r²SCAN, initial state alone gives ordered Cd0.75Zn0.25S in #215 (element: Zn) a mean initial-state estimate of the Zn 2p3/2 binding energy of 1019.58 eV and a range of the initial-state estimates of Zn 2p3/2 over the sites of 0.00 eV.